Crystal  Symmetry  Case  Theory  Remark  Smallest-magnitude principal value of the ¹⁴N hyperfine tensor [MHz]  Intermediate-magnitude principal value of the ¹⁴N hyperfine tensor [MHz]  A(¹⁴N) principal value (largest in magnitude) [MHz]  Core polarisation term of the ¹⁴N isotropic HFCC [MHz]
wurtzite AlN  P63mc  B on Al's site next to Ge on Al's site, charge 0, spin 1/2, about C1 symmetry, nucleus: N with 1 B at 1.58 Å, 2 Al at 1.93 to 1.95 Å and 1 Ge at 2.08 Å, 2.08 Å from the atom with the most spin  HSE06  this charge is never the stable one  86.6  87.0  118  -9.14